1. Ge(100) contacted by PtGe2: r²SCAN with HSE06 band edges n-type SBH 0.74 eV, p-type SBH -0.09 eV
2. CoAl(110)/ZrO2(110) (polar orthorhombic hafnia type): r²SCAN+rVV10 with HSE06 band edges n-type SBH 1.97 eV
3. 6H-SiC(000-1) contacted by Re2P: r²SCAN with HSE06 band edges (remark: this method failed its lab check) n-type SBH 1.34 eV, p-type SBH 1.57 eV
4. Ni3S2(21-31) deposited on RbDyS2(10-14): r²SCAN+rVV10 with HSE06 band edges (remark: this method failed a lab check: a barrier's change between two metals on one substrate; 4f levels left out) n-type SBH 2.08 eV, p-type SBH 1.06 eV
5. Fm-3m Ca(100) on Cmcm SnSe(010): r²SCAN+rVV10 with HSE06 band edges (remark: this method failed a lab check: a barrier's change between two metals on one substrate) n-type SBH -0.20 eV, p-type SBH 0.69 eV
6. ZnO(000-1) contacted by MgIr2: r²SCAN with HSE06 band edges (remark: this method failed its lab check) n-type SBH -0.14 eV, p-type SBH 2.64 eV
7. NiAl(110)/rock salt-structured NaCl(001): r²SCAN+rVV10 with HSE06 band edges n-type SBH 3.60 eV
8. Si(110) contacted by VPt: r²SCAN with HSE06 band edges (remark: this method failed its lab check) n-type SBH 0.69 eV, p-type SBH 0.43 eV
9. ScPd3(111) deposited on LiCoO2(0001): r²SCAN+rVV10 with HSE06 band edges (remark: this method failed a lab check: a barrier's change between two metals on one substrate) n-type SBH 1.47 eV, p-type SBH 2.78 eV
10. CaSi on Ge(110): r²SCAN with HSE06 band edges n-type SBH 0.58 eV, p-type SBH 0.08 eV
11. TaB2(10-11) deposited on Li3P(10-10): r²SCAN+rVV10 with HSE06 band edges (remark: this method failed a lab check: a barrier's change between two metals on one substrate) n-type SBH 0.44 eV, p-type SBH 0.84 eV
12. CuAu(101) on SrMoO4(112) (scheelite structure): r²SCAN+rVV10 with HSE06 band edges n-type SBH 1.42 eV
13. Zr2Ni(110) deposited on SrSb2O6(11-20): r²SCAN+rVV10 with HSE06 band edges (remark: this method failed a lab check: a barrier's change between two metals on one substrate) n-type SBH 0.74 eV, p-type SBH 4.11 eV
14. Sb(0001)/ZrO2(101) (tetragonal zirconia type): r²SCAN+rVV10 with HSE06 band edges n-type SBH 1.98 eV
15. La0.8Dy0.2O1.5 deposited on GaN: r²SCAN with hybrid band edges (remark: a learned potential made the glass; this method failed a lab check: barrier for electrons; 4f levels left out) conduction band offset (La0.8Dy0.2O1.5 relative to GaN) 1.836 eV
16. Pnma Ni2Si(001) on P4/nmm LaCuOSe(100): r²SCAN+rVV10 with HSE06 band edges (remark: this method failed a lab check: a barrier's change between two metals on one substrate) n-type SBH 1.85 eV, p-type SBH 0.78 eV
17. ZrZn2 on α-Ga2O3(11-20): r²SCAN with HSE06 band edges (remark: this method failed its lab check) n-type SBH 0.65 eV, p-type SBH 3.98 eV
18. Ti3Pt5 on ZnTe(001): r²SCAN with HSE06 band edges (remark: this method failed its lab check) n-type SBH 1.34 eV, p-type SBH 0.62 eV
19. NbIr(100) deposited on ZnSiAs2(110): r²SCAN+rVV10 with HSE06 band edges (remark: this method failed a lab check: a barrier's change between two metals on one substrate) n-type SBH 1.13 eV, p-type SBH 0.56 eV
20. Ru(0001) on SrO-ended SrTiO3(001) (cubic perovskite structure): r²SCAN+rVV10 with HSE06 band edges (remark: the interface didn't stay intact) n-type SBH 1.31 eV
21. WN(10-10) deposited on Ac2O3(0001): r²SCAN+rVV10 with HSE06 band edges (remark: this method failed a lab check: a barrier's change between two metals on one substrate) n-type SBH 2.98 eV, p-type SBH 1.90 eV
22. TaIr3(100) deposited on SrTiO3(100): r²SCAN+rVV10 with HSE06 band edges (remark: this method failed a lab check: a barrier's change between two metals on one substrate) n-type SBH 0.34 eV, p-type SBH 3.00 eV
23. Si(100) contacted by EuSi2, with interfacial Bi: r²SCAN with HSE06 band edges (remark: this method failed its lab check) n-type SBH 0.43 eV, p-type SBH 0.69 eV
24. Si(100) contacted by Lu3Si5, with interfacial O: r²SCAN with HSE06 band edges (remark: this method failed its lab check) n-type SBH 0.05 eV, p-type SBH 1.07 eV